Computed values

Q: What does ωB97X-D3(BJ) give for gaseous SiClBr2⁻ (singlet, anion of: dibromochlorosilyl radical)?
A: The zero-point energy is 0.093 eV.

Q: What does PBEsol ΔSCF on r²SCAN+rVV10 geometries give for a C atom (bonded to 2 F, and to O and Al of the surface) of intact adsorbed CF2 on am-Al2O3 with a surface OH concentration of 7.2 per nm² (coverage 0.90 × 10¹⁴ cm⁻²) (remark: not checked against measurements; one small patch, and a learned potential made the glass; the surface is metastable, as it has a lower form; at best metastable, as a reacted form is lower; a bond of the surface opens)?
A: The core-level C 1s binding-energy shift (relative to C bonded to 2 F in gaseous CF2) is -3.95 eV.